First-principles data

Rh(111) (clean surface), surface Rh atom (bonded to 9 Rh, and to Cl of the adsorbate; level with the adsorbate-free surface's top heavy atom; one of 2 alike) beside reacted AlCl3 (split into AlCl2 (on Rh) and Cl (on Rh)), surface coverage 1.01 nm⁻² | PBEsol ΔSCF on r2SCAN+rVV10 geometries (remark: its lab check passed, but had no case like this; other products may be lower) | Rh 3d5/2 binding energy (referenced to the Fermi level, calibrated to one measured line) 306.90 eV | Rh 3d5/2 core-level shift with respect to the substrate line -0.32 eV
gas-phase reaction e + GeCl2Br → GeClBr + Cl⁺ + 2e | r2SCAN-D4//ωB97X-D3(BJ) (remark: not checked against measurements) | thermochemical threshold Eth(0 K) 15.20 eV
bare Cu(110) slab, inhibitor layer of aniline (bound by aniline → C6H6N* + ½ H2), 1.08 nm² periodic slab model | rev-vdW-DF2//r2SCAN+rVV10 (remark: r2SCAN+rVV10 missed its lab check on layers' densities and losses) | coverage-dependent reaction energy per added molecule (0 to 0.9 molecules per nm²) -0.94 eV | coverage-dependent reaction energy per added molecule (0.9 to 1.9 molecules per nm²) -0.66 eV | coverage-dependent reaction energy per added molecule (1.9 to 2.8 molecules per nm²) -0.93 eV | coverage-dependent reaction energy per added molecule (2.8 to 3.7 molecules per nm²) -0.91 eV | coverage-dependent reaction energy per added molecule (3.7 to 4.6 molecules per nm²) 0.04 eV
the second transition state in the aqueous oxidation of the Ge-Si bond of Ge(SiH3)(OH)2-SiH3 (a cluster model of SiGe) by HO2⁻, 6 further explicit waters, etchant at 1 mol/L, multistep oxidation; at this point: Ge-O forms, Ge-Si breaks, O-O breaks and H transfer | B3LYP-D4/C-PCM | Ge(central)–Si(leaving) bond length 2.751 Å | absolute value of the imaginary frequency 179 1/cm | length of the partially formed Ge-O bond 2.700 Å | angle of the bond being formed to the leaving-group bond 37 deg